Calculated properties

We ran ωB97M-V/SMD//B3LYP-D4 with no outer waters on aqueous-phase [Cr(NO3)(OH)(H2O)4]+ (octahedral, quartet, ligand bound by 1 O; ligand, in any protonation state: nitrate) (remark: a structure keeps a stray imaginary mode) and found that its net atomic charge of chromium from intrinsic atomic orbitals is 1.55 e, its q_IAO(NO3 ligand) is -0.70 e, its mean IAO partial charge on the H₂O ligands is 0.17 e, its net IAO charge on coordinated hydroxide is -0.54 e, its q_IAO(most positive H) is 0.447 e and its electron spin population at the chromium centre is 2.90.